First-principles data

formula, case, functional, remark, nuclear quadrupole coupling constant C_Q of ¹⁷O [MHz], electric field gradient asymmetry parameter
InGaZnO4 (amorphous), "O atom (bonded to 2 Ga and 1 Zn; 2.91 Å from the defect) at interstitial H (charge -1; as H on metal; nearest metals Ga at 1.6 Å, Ga at 2.6 Å, In at 2.7 Å, Zn at 2.9 Å and Ga at 3.0 Å)", DFT-r2SCAN, such values missed their lab check; a learned potential made the glass; usually not the lowest form at this charge, 5.16, 0.46